{"compound": "a free-standing (011) film of 8 cation layers cut from monoclinic (P21/c) Hf0.5Zr0.5O2", "system": "Hf and Zr in alternate planes, with 3 × (O added as a peroxide) on each face per 38 Å² cell", "method": "r2SCAN+rVV10", "remark": "not checked against measurements", "separation of cation layers 7 and 8 (layer 1 at the face with the higher vacuum level) [Å]": 1.486}